Computed values

Q: What does PBEsol on HSE06 geometries give for interstitial F next to interstitial H in α-quartz SiO2 (space group P3221) (charge +1, spin 1/2, about C1 symmetry, nucleus: F with 1 Si at 1.63 Å, part of the defect, 2.08 Å from the atom with the most spin) (remark: HSE06, which gave the structure, may spread the hole too far)?
A: The Voronoi atomic spin population ρ is 0.160 electrons.

Q: What does r2SCAN on HSE06 geometries give for O on C's site next to interstitial O in 4H-SiC (space group P63mc) (4H polytype, charge +1, spin 1/2, on the hexagonal site of C, about Cs symmetry, nucleus: C with 4 Si at 1.87 to 1.89 Å, 4.68 Å from the atom with the most spin) (remark: this charge is never the stable one)?
A: The Voronoi atomic spin population ρ is 0.019 electrons.

Task: estimate the DD-PBE0 on HSE06 geometries result for a carbon-for-silicon substitution (C_{Si}) in beta-N4Si3 (space group P6_3/m, #176) (charge -3, spin 1/2, about C1 symmetry, nucleus: Si with 4 N at 1.71 to 2.13 Å and 1 C at 1.94 Å, 1.94 Å from the atom with the most spin) (remark: this charge is never the stable one).
Answer: Voronoi atomic spin population ρ -0.004 electrons

Task: estimate the HSE06 result for the nitrogen–vacancy pair (V_{Si}–N_{Si}) in Si-I (charge 0, spin 1/2, about Cs symmetry, nucleus: Si with 4 Si at 2.36 Å, 5.92 Å from the atom with the most spin, mean of 2 alike).
Answer: Voronoi atomic spin population ρ 0.016 electrons, s contribution to the site's PAW-sphere spin magnetisation 0.001 electrons and PAW-sphere p spin population of the atom 0.006 electrons

Task: estimate the r2SCAN on HSE06 geometries result for the hydrogen-nitrogen pair (H_{i}–N_{O}) in HfO4Si (space group I4_1/amd, #141) (charge +1, spin 1/2, about C1 symmetry, nucleus: Hf with 7 O at 2.04 to 2.30 Å, 1 N at 2.23 Å and 1 H at 2.55 Å, 2.23 Å from the atom with the most spin) (remark: this charge is never the stable one).
Answer: Voronoi atomic spin population ρ -0.010 electrons

Task: estimate the DD-PBE0 on HSE06 geometries result for a phosphorus-for-oxygen substitution (P_{O}) in baddeleyite-type HfO2 (charge 0, spin 1/2, on the O site with 3 Hf at a mean 2.08 Å, about C1 symmetry, nucleus: P with 4 Hf at 2.42 to 2.78 Å and 3 O at 2.59 to 2.76 Å, part of the defect and with the most spin) (remark: this charge is never the stable one).
Answer: Voronoi atomic spin population ρ 0.618 electrons

Task: estimate the r2SCAN on HSE06 geometries result for F on C's site in C (space group Fd-3m) (charge +2, spin 1/2, about C3v symmetry, nucleus: C with 3 C at 1.47 to 1.48 Å, with the most spin, mean of 3 alike).
Answer: Voronoi atomic spin population ρ 0.293 electrons

Task: estimate the DD-PBE0 on HSE06 geometries result for a vacancy of O next to a vacancy of O in cubic Y2O3 (space group Ia-3) (charge -1, spin 1/2, about C2 symmetry, nucleus: Y with 6 O at 2.24 to 2.38 Å, 3.95 Å from the atom with the most spin, mean of 2 alike).
Answer: Voronoi atomic spin population ρ 0.052 electrons

Q: What does HSE06 give for B on Ge's site next to a vacancy of Si in zinc-blende SiGe (space group F-43m) (an ordered alloy, charge 0, spin 1/2, about Cs symmetry, nucleus: Si with 4 Ge at 2.39 to 2.43 Å, 5.95 Å from the atom with the most spin, mean of 2 alike)?
A: The Voronoi atomic spin population ρ is 0.031 electrons, the s contribution to the site's PAW-sphere spin magnetisation is 0.002 electrons and the PAW-sphere p spin population of the atom is 0.012 electrons.

Q: What does DD-PBE0 on HSE06 geometries give for a vacancy of O in Si2N2O (space group Cmc21) (charge -1, spin 1/2, about C1 symmetry, nucleus: Si with 1 O at 1.64 Å and 3 N at 1.72 to 1.74 Å, 3.18 Å from the atom with the most spin)?
A: The Voronoi atomic spin population ρ is 0.012 electrons.